Within r2SCAN meta-GGA, O_i near the a-HfO2/a-Al2O3 interface (in amorphous Al2O3, 1.7 Å away from interface 1, relaxed coordination 2 × Al + 1 × Hf in charge state +2 and 3 × Al in charge state -2) (remark: one site in one model; the defect moves or rebonds away from this site; its depth differs with its charge; the same calculation in HSE06 missed its lab check) is found to have an effective electron correlation energy, U_eff, of the defect in charge state +1 of 0.31 eV and an effective electron correlation energy, U_eff, of the defect in charge state 0 of 0.94 eV. An I atom (bonded to Hf, and to Zr of the surface; I-Hf 2.93 Å, I-surface Zr 3.20 Å) of intact adsorbed HfI4 on clean (-111)-oriented monoclinic ZrO2 surface (at a coverage of 0.75/nm²) was studied in PBEsol ΔSCF on r2SCAN+rVV10 geometries (remark: its lab check passed, but had no case like this), where its E_B(I 3d5/2) (adsorbate-free surface E_vac = 0, calibrated to one experimental line) equals 624.08 eV. Within r2SCAN with HSE06 band edges, interstitial Pt in zincblende boron phosphide (#216) (remark: a lower state may be missing; unreliable, as a larger cell changes the relaxation energy greatly) is found to have a lattice relaxation energy for electron capture by the +1 charge state of 0.36 eV and an avg. phonon energy (e⁻ capture at q = +1) of 38 meV. Within r2SCAN meta-GGA, decohesion at a (001) layer of hafnium atoms substituting for molybdenum in molybdenum disilicide (#139) (C11b, Hf areal density 2.44 atoms/nm², i.e. 1 per 4 primitive cells of the cleavage plane, no net charge, cleavage between layers separated by 1.33 Å, symmetric Si termination) is found to have a decohesion energy without relaxation at a separation of 0.25 Å beyond the equilibrium interplanar spacing of 0.383 J/m2, a decohesion energy without relaxation at a separation of 0.45 Å beyond the equilibrium interplanar spacing of 0.987 J/m2, a decohesion energy without relaxation at a separation of 0.57 Å beyond the equilibrium interplanar spacing of 1.387 J/m2, a decohesion energy without relaxation at a separation of 0.65 Å beyond the equilibrium interplanar spacing of 1.655 J/m2, a decohesion energy without relaxation at a separation of 0.9 Å beyond the equilibrium interplanar spacing of 2.451 J/m2 and a decohesion energy without relaxation at a separation of 1.4 Å beyond the equilibrium interplanar spacing of 3.650 J/m2. A Nb atom (bonded to 5 O, and to O of the surface) of intact adsorbed Nb(OEt)5 on surface-hydroxylated (0001) α-Al2O3 (areal density of bridging OH = 15.3 nm⁻²) (at a coverage of 0.73/nm²) was studied in r2SCAN on r2SCAN+rVV10 geometries, where its Bader effective charge of niobium in the ground state equals 2.84 e. A surface W atom (bonded to 10 W, and to N and Ta of the adsorbate; 0.2 Å above the adsorbate-free surface's top heavy atom) beside the adsorbed product of the step Ta(NMe2)5 → Ta(NMe2)4* + NMe2* on pristine W(110) (at a coverage of 0.88/nm²) was studied in r2SCAN+rVV10 (remark: the product may have lower forms), where its shortest W–W bond length equals 2.72 angstrom, its longest W–W bond length equals 3.24 angstrom, its W–N bond length to the adsorbate equals 2.24 angstrom and its W–Ta bond length to the adsorbate equals 2.82 angstrom. Within r2SCAN+rVV10, the band of the Si-O stretch of OH bonded to Si (mixed with the motion of the slab's own bonds; bend of OH bonded to Si; the higher in wavenumber of 2 such; 2 modes per cell) at the reacting site before the step O-MoCl4* + BEt3 → O-MoEtCl3* + BEt2Cl (earlier: MoCl5 binds at O-H and loses Cl as HCl) on hydroxylated α-cristobalite SiO2(101) (single silanols, 4.9 OH/nm²) (simulation cell of 1.6 nm²) (remark: such values missed their lab check in r2SCAN+rVV10) is found to have a lowest harmonic frequency in the band of 963 cm-1 and an upper end of the band's harmonic frequency range of 969 cm-1. Within DD-PBE0 on HSE06 geometries, a Ca dopant on a Hf site paired with a Nb dopant on a Hf site in m-hafnia (charge -2, spin 1/2, about C1 symmetry, nucleus: Hf with 7 O at 2.04 to 2.24 Å, 3.59 Å from the atom with the most spin) is found to have an atomic spin population (Voronoi partitioning) of 0.001 electrons.